Simulation summary

At the r2SCAN meta-GGA level, CaSbF5(010) surface (space group Cc) shows a γ_surf of 0.23 J/m^2.
At the r2SCAN meta-GGA level, La4Al2O9(11-1) surface (space group P21/c) shows a γ_surf of 1.10 J/m^2.
According to r2SCAN+rVV10, Pb2BrCl3(20-1) surface (space group C2/m) has a γ_surf of 0.19 J/m^2.
At the r2SCAN+rVV10 level, La5Pb2Sb(221) surface (space group Pbam) shows a γ_surf of 0.92 J/m^2.
At the r2SCAN+rVV10 level, Ag2Te2Se(10-1) surface (space group R-3m) shows a γ_surf of 0.41 J/m^2.
At the r2SCAN meta-GGA level, spinel CuCr2Se4(100) surface shows a γ_surf of 0.66 J/m^2.
According to r2SCAN meta-GGA, Zr4AgN2(001) surface (space group Cmcm) has a γ_surf of 1.91 J/m^2.
According to r2SCAN meta-GGA, the (101) surface of NiAl2 (space group I4/mmm) (no spin) has a γ_surf of 1.68 J/m^2.